DFT results

Compound, Symmetry, System, Method, Computed band gap [eV]
monoclinic Ag5Pt7(100), "P2/m, #10", 17.8 Å film, HSE12s, 0.00